Formula; Symmetry; Case; Theory; Result
A15 Nb3Si; Pm-3n; Bi substituting for Si, 25% Bi; r²SCAN; "lattice constant a 5.171 Å; mean distance from the doped site to its 12 nearest neighbours 2.987 Å; change in volume per atom 4.335 %"
Ti4Co5Cu; P4/mmm; -; GGA-PBEsol; volume 12.2 Å³ per atom